Compound; Symmetry; Case; Functional; Result
Bi2SbAs5Te6; Pm; -; r²SCAN; "mean nearest-neighbour (NN) distance of bismuth for a coordination number of 3 2.951 angstrom; mean nearest-neighbour (NN) distance of antimony for a coordination number of 3 2.745 angstrom"
HfAgCuIn; -; (110) film, about 14 Å thick; DFT-LDA; workfunction 4.64 eV